First-principles data

At the r2SCAN level, C on the Al site (C_Al) in wurtzite aluminum nitride (overall spin moment 1 μB when the defect charge is -2, 0 μB when it is -3, metastable arrangement when it is -2) (remark: one charge is never the lowest (negative U); such values missed their lab check) shows an emission width at 0 K (hole capture at charge -3) of 0.58 eV.
At the r2SCAN with a full core hole level, an O atom (neighbours Ga at 1.88 Å (which has 4 O), Ga at 2.02 Å (5 O), In at 2.29 Å (5 O), In at 2.39 Å (6 O)) in a-InGaZnO (In:Ga:Zn = 3:2:1) (defect-free, melt-quenched sample 4, broadened by 1 eV, energy scale aligned to the experimental peak of ZnO) (remark: not checked against measurements; a learned potential made the glass) shows a peak cross-section of the O K-edge absorption (1st of 4 peaks) of 1.20 Mb, a peak cross-section of the O K-edge absorption (2nd of 4 peaks) of 0.87 Mb, a peak cross-section of the O K-edge absorption (3rd of 4 peaks) of 0.73 Mb and a peak cross-section of the O K-edge absorption (4th of 4 peaks) of 0.54 Mb.
At the HSE06 level, V_O near an interface of HfO₂/SiO₂/Si(110) (1.2 Å into the amorphous SiO2 from interface 1, the upper (110) face of Si against SiO2, at a site bonded to 2 Si, Fermi level at the VBM of Si, against O2 molecules) (remark: one site in one model; the defect moves or rebonds away from this site; not checked against measurements) shows a formation energy (charge 0) of 5.06 eV.
At the ωB97M-V without VV10//ωB97X-D3(BJ) level, gaseous V(tBu)Cl3 (name: (tert-butyl)trichlorovanadium) shows a dipole moment of 4.68 D.
At the transition-state theory with Eckart tunneling on PW6B95-D3(BJ)//ωB97X-D3(BJ) level, the gas-phase reaction MoH2Cp2 + SiH(NH2)3 → MoH3Cp + Si(NH2)3(cyclo[CHCHCHCHCH]) (second reactant: a molecular model of a hydride on nitride; surface modeled: silicon nitride) (remark: not checked against measurements; another of the model's groups binds in the highest saddle, which may lie too low; needs a change of spin, so may be far slower) shows a log10 of the rate constant in cm³ molecule⁻¹ s⁻¹ (100 °C, singlet path, high-pressure limit) of -51.1, a log10 of the rate constant in cm³ molecule⁻¹ s⁻¹ (200 °C, singlet path, high-pressure limit) of -41.5, a log10 of the rate constant in cm³ molecule⁻¹ s⁻¹ (300 °C, singlet path, high-pressure limit) of -35.4 and a log10 of the rate constant in cm³ molecule⁻¹ s⁻¹ (400 °C, singlet path, high-pressure limit) of -32.1.
According to ωB97M-V//r2SCAN+rVV10, the reaction Ga* + 3 F* + 2 HCOOH(g) → Ga vacancy + GaF(HCOO)2(g) + 2 HF(g) at a top Ga atom (originally bonded to 5 F) on amorphous GaF3 (1.39 nm² cell) (remark: r2SCAN+rVV10 missed its lab check on which materials etch; one site of one small amorphous model) has an overall reaction energy per atom removed of 2.42 eV.
At the PBE0-D3(BJ)//ωB97X-D3(BJ) level, the reactant adduct in the vapor-phase ligand-exchange step CuI + TiCl₄ → CuCl + TiCl₃I (spin singlet) (remark: not checked against measurements) shows an enthalpy at 298 K relative to the separated reactants of -85.3 kJ/mol.
According to r2SCAN on HSE06 geometries, Rh on the Sn site (Rh_Sn) in rutile tin dioxide (charge 0, spin 1/2, about D2h symmetry, nucleus: O with 1 Rh at 2.01 Å and 2 Sn at 2.06 to 2.07 Å, 2.01 Å from the atom with the most spin, mean of 4 alike) (remark: in a test radical the isotropic part was over 25% off the all-electron value) has an isotropic ¹⁷O hyperfine coupling a of -3.78 MHz and an axial ¹⁷O hyperfine coupling b (A∥ = a + 2b) of -5.99 MHz.
According to HSE06-D3(BJ)//r2SCAN+rVV10, the etch step (*N)2SiF2 + HCl(g) → (*N)SiClF2 + *NH (HCl breaking the Si-N back bond; once the site has reacted with 1 HF) on amorphous Si₃N₄ surface terminated with 4.3 NH₂ and 4.3 NH per nm² (1.16 nm² slab cell, reaction at the Si with starting bonds of 1.59 and 1.61 Å to F and 1.73 and 1.75 Å to N, of which the 1.73 Å one is cleaved) (remark: r2SCAN+rVV10 missed its lab check on barriers; a higher saddle may lie on the way; a proton is already shared or passed in the adsorbed state; its edge-sharing tetrahedra may be unusually reactive; one patch of a glass that a learned potential made; one site of one small amorphous model; the surface is metastable, as it has a lower form) has an activation barrier (from the adsorbed state) of 1.88 eV.
At the r2SCAN on r2SCAN+rVV10 geometries level, a surface Ti atom (bonded to 5 N, and to Br of the adsorbate; level with the adsorbate-free surface's top heavy atom; one of 4 alike) beside intact adsorbed SiBr4 on bare TiN(100) (coverage 0.86 per nm²) (remark: partly dissociated, with a bond stretched by over 18%; at best metastable, as a reacted form is lower) shows a Bader charge of Ti (ground state) of 1.84 e and a Bader charge of Ti (with the core hole, counting its charge) of 1.46 e.
According to LAK on r2SCAN geometries, a Zn atom (bonded to 4 O; 2.51 Å from the defect) at interstitial H (charge -1; as a hydroxyl; nearest metals Zn at 2.5 Å, Zn at 2.6 Å, Zn at 2.7 Å, Zn at 2.7 Å and In at 2.9 Å) in non-crystalline In-Zn oxide of metal composition In:Zn = 1:3 (remark: such values missed their lab check; a learned potential made the glass; it may ionize in a larger cell; metals trap two of the electrons, and in HSE06 such forms are almost never as stable as charge +1; includes a lasting rearrangement of the glass) has a quadrupole coupling C_Q of ⁶⁷Zn of 44.1 MHz.
At the HSE06-D3(BJ)//r2SCAN+rVV10 with a ωB97M-V cluster correction level, the reaction Si-H* + LaCp3 → Si-La(C5H5)2* + CpH (ligand exchange on a hydrogen-ended surface) on hydrogen-passivated Si(100)-2×1 surface with one H bonded to each dimer Si atom (simulation box cross-sectional area: 1.18 nm2) (remark: not checked against measurements) shows an activation barrier (from the adsorbed state) of 1.49 eV, a transition-state energy (relative to the separated reactants) of 0.58 eV, a reverse barrier (from the adsorbed products) of 0.24 eV and an overall barrier (largest rise from any state to a later one, desorption included) of 1.88 eV.